Computed values

Calculations on the (11-20) BeGeAs₂ surface (R3m, rhombohedral) (3.8 Å thin film) with WC yield an ionization potential of 5.35 eV.

Calculations on HfTaNbC3 (Imm2) with r2SCAN meta-GGA yield a D(E) averaged from about 0.4 eV below to about 0.4 eV above E_F of 0.275 states/eV per atom.

Calculations on the (100) ScAg₂ surface (I4/mmm, tetragonal) (8.9 Å thin film) with DFT (PBE) yield a work function φ of 3.73 eV.

Calculations on the (100) Pb₃STe₂ surface (I4/mmm, tetragonal) (11.1 Å thin film) with DFT (PBE) yield an electron affinity χ of 4.34 eV.

Calculations on a neutral Rb vacancy in perovskite-type RbNbO3 (Amm2) (30-atom cell) with r2SCAN meta-GGA yield a mean outward relaxation of the nearest neighbours around the defect of 0.007 angstrom and a greatest distance moved by any host atom of 0.089 angstrom.

Calculations on the (11-20) surface of CSi3 (P3m1) (8.4 Å film) with DFT (PBEsol) yield an ionization potential of 4.65 eV.

With r2SCAN meta-GGA, we obtain for the (010) BaAu₂PbO₄ surface (C2/m, monoclinic) (7.6 Å thin film) (remark: doubtful: it includes the strain energy of another functional's geometry) a specific surface energy of 0.40 J/m².

With rev-vdW-DF2, we obtain for GeBiSbTe₄ (C2/m, monoclinic) a formation energy of -0.15 eV atom⁻¹.